HSE06 run on Ge3NiPd2Si (Cm, No. 8) (remark: doubtful: it includes the strain energy of another functional's geometry) finished: excess enthalpy over a mechanical mixture of R-3m Pd2NiGe4 and R-3m Pd2NiSi4 = 7.300 meV/atom